Calculations on Ga adatom on a free-standing 1T-ZrS2 monolayer with a nearest-neighbour S divacancy across the layer, one vacancy in the top and one in the bottom face (at the transition state for passing through) with r²SCAN+rVV10 (remark: the spin state depends on the k-mesh) yield a Hirshfeld atomic spin moment, Ga of 0.35 μB and a total magnetic moment of 3 μB.